Within HSE06+D3, Zr3Pt2Se10 [C2/m] is found to have a theoretical VBM–CBM gap of 1.07 eV. Al2 As5 Ga1 In2 [C2] was studied in SevenNet-0 (machine-learned potential), where its arithmetic mean of the Voigt and Reuss shear moduli equals 23.55 GPa, its isotropic Young's modulus in the Voigt–Reuss–Hill (VRH) scheme equals 61.60 GPa, its polycrystalline Poisson's ratio ν (Hill average) equals 0.308, its empirically predicted hardness HV equals 3.556 GPa, its polycrystalline P-wave velocity equals 4.260 km/s and its aggregate shear-wave velocity VS equals 2.245 km/s. S substituting for Bi in La2AsBi [R-3m] (1 in 7) was studied in GGA-PBEsol (remark: doubtful: the average over energy may be far from the value at the Fermi level itself, and can even change the other way), where its D(E) averaged from about 0.4 eV below to about 0.4 eV above EF equals 0.223 states/eV per atom. Within HSE, Cs2PdI2Cl4 [I4/mmm] is found to have a theoretical max. energy gap near EF of 1.712 eV and a theoretical energy gap between occupied and unoccupied states of 1.712 eV. A (001) slab of thenardite-type Cd2SiO4 (5.9 Å film) was studied in r²SCAN, where its E_vac − E_CBM equals 5.14 eV. A neutral Pb vacancy in PbHfO3 [Ima2] (30-atom cell, from the pure elements) was studied in r²SCAN, where its formation energy E_f equals 4.23 eV. Within WC, a Cu atom occupying a Ti lattice site (Cu_Ti) (site 1 of 2) in hexagonal BaTiO3 [P63/mmc] (1 in 6) (remark: doubtful: the moment doesn't fit the electron count, so bands are partly filled on this k-mesh) is found to have a total magnetization of the cell of 1.116 μB and a highest spin magnetic moment among all atomic sites of 0.631 μB. MoW3Os2Te8 [P1] was studied in r2SCAN+rVV10 (remark: doubtful: it includes the strain energy of another functional's geometry), where its ΔH_mix relative to Mo2OsTe4 (P-1) and W2OsTe4 (P-1) equals -1.401 meV atom⁻¹.